compound; case; method; remark; segregation energy from a substitutional site in bulk Cu (negative if bound) [eV]
In-doped Cu Σ5 (210)[001] symmetric tilt grain boundary (fcc); on the most open Cu site of the GB, 1 solute/0.86 nm²; r²SCAN; this method missed its lab check; -0.85